Simulation summary

Q: What does r2SCAN+U give for In3CrF6 (No. 128)?
A: The spacing between the uppermost valence band and the next one of like spin is 0.57 eV.

Task: estimate the r2SCAN+U result for ScSnMoO6 (No. 102).
Answer: spacing between the uppermost valence band and the next one of like spin 0.66 eV

Q: What does DFT (r2SCAN) give for TlPdGaF6 (No. 149)?
A: The spacing between the uppermost valence band and the next one of like spin is 0.02 eV.

Task: estimate the r2SCAN+rVV10 result for ReC2O2I2 (No. 148).
Answer: spacing between the uppermost valence band and the next one of like spin 0.01 eV

Q: What does r2SCAN+U give for Rb2UI5Cl (I4mm)?
A: The spacing between the uppermost valence band and the next one of like spin is 0.00 eV.

Q: What does DFT (r2SCAN) give for Ag3ReBr2F6 (No. 12)?
A: The spacing between the uppermost valence band and the next one of like spin is 0.09 eV.

Q: What does DFT (r2SCAN) give for Cs2Ag(CO3)2 (No. 12)?
A: The spacing between the uppermost valence band and the next one of like spin is 0.53 eV.

Task: estimate the r2SCAN+U result for Hg2Mn2SF6 (No. 227).
Answer: spacing between the uppermost valence band and the next one of like spin 0.26 eV